Computed values

Compound, Symmetry, Case, Functional, Remark, Result, expt.
(10-1)-oriented MgSr2TeO6 surface, C2/m, -, DFT-r2SCAN, -, surface energy 1.4 J m-2, -
columbite-type magnesium metavanadate, -, -, SCAN, -, theoretical electronic band gap 2.5 eV, -
Au2Sc, I4/mmm, -, DFT-r2SCAN, -, ρ 13.27 g/cm3; energy relative to the most stable decomposition products -94 meV/atom; atomization energy per atom 4.50 eV/atom; density of states at the Fermi level 0.34 per eV per atom, -
(102)-oriented Pd4SiSb surface, Pnma, -, DFT-r2SCAN, -, vacuum work function 4.6 eV, -
VMoC, P3m1, interstitial As, DFT-r2SCAN, -, volume change on inserting one As atom 20.4 Å3; As-induced change in net cell magnetic moment (one atom added) 0.00 Bohr magnetons, -
RuInO4, I4_1md, -, DFT-r2SCAN, -, net magnetic moment μ 0.0 μB/atom, -
(102)-oriented AuPd3Ca2Si4 surface, P-4m2, -, DFT-r2SCAN, -, surface energy 1.1 J m-2, -
CaGeN2, Pbca, -, DFT-HSE06, -, net magnetic moment μ 0.0 μB/atom, -
Y6BaSi3B6O24F2, P3m1, -, DFT-HSE06, -, formation enthalpy -3.2 eV/atom, -
Bi3LaCa4O, P-31m, -, DFT-r2SCAN, -, ρ 6.23 g/cm3; atomization energy per atom 3.92 eV/atom; density of states at the Fermi level 0.043 per eV per atom, -
Au2Ag7, P-31m, -, DFT-r2SCAN, -, V/N 17 Å³ per atom, -
PrB2O4Cl, P-1, -, DFT-HSE06, without spin-orbit coupling, valence-band Nv*K* at the HSE06 level 4.1; HSE06 hole effective mass along the lightest direction 0.96 mₑ; minimum vertical separation between the two highest valence bands near the VBM (HSE06) 0.39 eV; assured HSE06 complexity factor for holes 3.7; assured DOS mass md* for holes from HSE06 5.46 mₑ, -
Zn2MnTa2O8, C2/c, (001) surface, "HSE06, as a correction to r²SCAN+rVV10", -, ionisation potential at the HSE06 level 6.67 eV; E_vac − EC (HSE06) 2.71 eV, -
galena (PbS), Fm-3m, -, DFT-r2SCAN, -, ρ 7.45 g/cm3; energy relative to the most stable decomposition products -366 meV/atom; atomization energy per atom 3.54 eV/atom, "density = 7.57 g/cm³ (295.55 K, synthetic), cohesive energy = 137 kcal/mol"
Co2CaSi3, I4/mmm, -, DFT-r2SCAN, -, ρ 4.46 g/cm3; energy relative to the most stable decomposition products 153 meV/atom; atomization energy per atom 4.63 eV/atom; density of states at the Fermi level 0.54 per eV per atom, -
IrSrO4, C2/c, -, DFT-r2SCAN, -, ρ 6.32 g/cm3; energy relative to the most stable decomposition products 22 meV/atom; atomization energy per atom 5.00 eV/atom, -
(110)-oriented Ga2SiTe surface, I-42d, -, DFT-r2SCAN, -, VBM depth below vacuum 5.0 eV, -
(01-12)-oriented LaBa2SbO6 surface, R-3, -, "HSE06, as a correction to r²SCAN", -, E_vac − EC (HSE06) -0.51 eV; ionisation potential at the HSE06 level 5.43 eV, -
(101)-oriented SnCoSc surface, Pnma, -, RPBE, -, RPBE-calculated nitrogen adsorption energy ΔE_N* -0.80 eV, -
Al7In24BiN32, P1, -, HSEsol, -, V/N 14 Å³ per atom, -
In4BaSe7, Pmn2_1, -, DFT-HSE06, -, theoretical electronic band gap 2.1 eV, -
ZnCa5O6, C2/m, -, DFT-HSE06, -, theoretical electronic band gap 5.2 eV, -
Ru5Mg2B4, Pbam, -, DFT-r2SCAN, -, net magnetic moment μ 0.0 μB/atom, -
Li2Pb2S3, C2/m, -, HSE06+D3, -, formation enthalpy -1.0 eV/atom, -